Computed values

When an orthorhombic FeB4(100) slab (outermost layer a half-occupied layer of Fe, subsurface B) is calculated with DFT (r2SCAN), the specific surface energy is 2.22 J/m². We ran r²SCAN with HSE06 band edges on Se on S's site in Cu2ZnSnSe3S [P1] (in the growth that favours it most) and found that its charge-state 0 formation energy (E_F at the VB maximum) is -0.09 eV. We ran r²SCAN with HSE06 band edges on O vacancy in Lu2Mo3O12 [Pbcn] (site 8d at 0.24 0.32 0.48) and found that its ε(2+/1+) − E_v is 3.47 eV, its E_c − ε(2+/1+) is 2.02 eV, its ε(1+/0) − E_v is 3.88 eV and its E_c − ε(1+/0) is 1.60 eV. When the Si_La-Si_La complex in hexagonal La2O3 [P-3m1, no. 164] is calculated with PBE0 (remark: the host may rearrange around Si_La–Si_La(-2)), the association energy (Si_La^{1-} + Si_La^{1-} ⇌ (Si_La-Si_La)^{2-}, energy cost of separating the pair) is 0.89 eV. When the O_N defect in Sn2O(CN2) [Pccn, no. 56] (in equilibrium with the phases into which the crystal would decompose) is calculated with r²SCAN with HSE06 band edges, the formation energy ΔE_f with the Fermi level at the center of the bandgap is 1.31 eV. We ran DFT (r2SCAN) on a neutral Ir vacancy in IrO2 [Pa-3] (Ir-rich) and found that its unrelaxed defect formation energy is 4.79 eV. We ran r²SCAN with HSE06 band edges on the O_Sb defect in Tb3Cu3Sb4 [I-43d, no. 220] (in the growth that favours it most) and found that its charge-state +1 formation energy (E_F at the VB maximum) is 3.77 eV, its charge-state 0 formation energy (E_F at the VB maximum) is 3.97 eV, its charge-state -1 formation energy (E_F at the VB maximum) is 4.67 eV, its charge-state -2 formation energy (E_F at the VB maximum) is 5.38 eV and its charge-state -3 formation energy (E_F at the VB maximum) is 6.38 eV. We ran r²SCAN with HSE06 band edges on interstitial H in KBePO4 [Pna21] (in the growth that favours it most) and found that its formation energy ΔE_f with the Fermi level at the center of the bandgap is 2.23 eV. We ran hybrid DFT (HSE06) on a MoO3(010) slab [Pc, no. 7] (outermost layer O, subsurface a half-occupied layer of O and O, from the bulk band edges) and found that its VBM depth below vacuum is 9.82 eV. When MoO3 (Pnma) is measured, the ionisation energy is 9.5 eV. When the S_O defect in C16H12K2O6 [P2_1/c, no. 14] (site 4e at 0.42 0.24 0.42, in equilibrium with the phases into which the crystal would decompose) is calculated with r²SCAN+rVV10 with HSE06 band edges (remark: Its formation energy is below zero at every Fermi level, so either the crystal takes up this defect in bulk, or a competing phase that would limit it isn't listed), the charge-state +1 formation energy (E_F at the VB maximum) is -0.07 eV and the charge-state 0 formation energy (E_F at the VB maximum) is -0.30 eV. When HgInAsSe [R3m, no. 160] is calculated with r²SCAN+rVV10, the mean atomic volume is 28.5 Å³ per atom. We ran r²SCAN with HSE06 band edges on La on Ga's site in rhombohedral LaGaO3 [R-3c] (in the growth that favours it most) and found that its formation energy ΔE_f with the Fermi level at the center of the bandgap is 4.17 eV. When a TeSeO(001) slab [P2_1/m, no. 11] (outermost layer Se, subsurface Te, from the bulk band edges) is calculated with hybrid DFT (HSE06), the VBM depth below vacuum is 6.27 eV. When La on Ba's site in BaCu2GeS4 [P3121] (in the growth that favours it most) is calculated with r²SCAN with HSE06 band edges, the charge-state +1 formation energy (E_F at the VB maximum) is -0.72 eV, the charge-state 0 formation energy (E_F at the VB maximum) is 1.56 eV and the charge-state -1 formation energy (E_F at the VB maximum) is 3.27 eV. When an alpha-MoB2(10-11) slab (outermost layer B, subsurface Mo) is calculated with DFT (r2SCAN), the change in distance of the outermost B atoms from the slab midplane on relaxation is -0.04 Å. We ran r²SCAN+rVV10 with HSE06 band edges on the Co_Zn defect in ZnTe [P6_3mc, no. 186] (site 2b at 1/3 2/3 0.12, in the growth that favours it most) (remark: further charges may be stable) and found that its formation energy ΔE_f with the Fermi level at the center of the bandgap is 0.37 eV. We ran DFT (r2SCAN) on the Vac_O-F_O complex in zircon-type ZrSiO4 and found that its metastable ε(3+/2+) − E_v is 3.22 eV, its metastable ε(2+/1+) − E_v is 1.56 eV, its metastable ε(1+/0) − E_v is 4.63 eV and its metastable ε(0/1-) − E_v is 4.55 eV. When a Gd2AlGe2(001) slab [C2/c, no. 15] (outermost layer Al, subsurface Gd) is calculated with DFT (r2SCAN), the work function is 3.86 eV. When a PrNi5(10-11) slab [P6/mmm, no. 191] (outermost layer a half-occupied layer of Ni, subsurface Ni and PrNi2) is calculated with DFT (r2SCAN) (remark: 4f moments left out), the Ni magnetic moment (topmost sites, within atomic spheres) is 0.71 Bohr magnetons. When the Hf_Y defect in Y2Hf2O5Se2 [I4/mmm, no. 139] is calculated with r²SCAN with HSE06 band edges (remark: further charges may be stable), the emission FWHM at room temperature for hole capture in charge state 0 is 0.45 eV. When a BaPd2Bi2(100) slab [P2_1/m, no. 11] (outermost layer Bi, subsurface BaPdBi) is calculated with r²SCAN+rVV10, the work function is 3.81 eV. When Ga2SbSe4 [P4/nnc, no. 126] is calculated with r²SCAN+rVV10 with HSE06 band edges, the p-type limit of E_F − E_V is 0.42 eV and the depth of the n-type pinning level below E_C is 1.01 eV. When a Li3Sr3Ni4N4(101) slab [Immm, no. 71] (outermost layer Li, subsurface Sr) is calculated with DFT (r2SCAN), the work function is 2.91 eV. We ran hybrid DFT (HSE06) on a Hf2N2S(0001) slab [P-3m1, no. 164] (outermost layer a half-occupied layer of S, subsurface Hf, from the bulk band edges) and found that its VBM depth below vacuum is 6.74 eV.